First-principles data

DFT (r2SCAN) run on amorphous InGaZnO4 of low density (5.24 g/cm³), 13 O atoms (those within 4 Å of the defect) at an O vacancy holding one H (charge +1; as H on metal; the missing O was bonded to 2 In, 1 Ga and 1 Zn; nearest metals Ga at 1.8 Å, Zn at 2.0 Å, In at 2.5 Å, In at 3.1 Å and In at 3.7 Å) (remark: not checked against measurements; a learned potential made the glass; without the cell's charged background, about 0.2 eV higher per unit of positive charge) finished: mean initial-state O 1s binding-energy shift (relative to the same atoms without the defect) = -0.06 eV
DFT (r2SCAN) run on non-crystalline In–Ga–Zn oxide with [In]:[Ga]:[Zn] = 4:2:3, 14 O atoms (those within 4 Å of the defect) at an O vacancy holding one H (charge -1; as H on metal; the missing O was bonded to 3 In; nearest metals In at 1.4 Å, In at 2.1 Å, In at 2.3 Å, Zn at 2.9 Å and Zn at 3.3 Å) (remark: not checked against measurements; a learned potential made the glass; it may ionize in a larger cell; metals trap two of the electrons, and in HSE06 such forms are almost never as stable as charge +1; without the cell's charged background, about 0.2 eV higher per unit of positive charge) finished: mean initial-state O 1s binding-energy shift (relative to the same atoms without the defect) = -0.12 eV